Calculated properties

Crystal & Space group & Method & Mean distance from the Rb site to its 14 nearest neighbours [Å] \\
\hline
SnCd$_2$Rb$_2$Te$_4$ & C2/m & r²SCAN & 4.122 \\